First-principles data

Within PBE+U, TmFeO3 (space group Pnma) is found to have an electronic contribution to the dielectric constant of 6.22. In the lab, LiBr (Fm-3m) shows an electronic permittivity of 3.16 (NaCl structure, 290 K). rock-salt LiBr (space group Fm-3m) was studied in PBE+D3, where its electronic contribution to the dielectric constant equals 3.54. Experiment gives AlN (P63mc) an electronic permittivity of 4.6. wurtzite AlN (space group P63mc) was studied in HSEsol, where its electronic contribution to the dielectric constant equals 4.15. NaBrO3 (space group P2_13, #198) was studied in DFT (PBE), where its electronic contribution to the dielectric constant equals 2.70.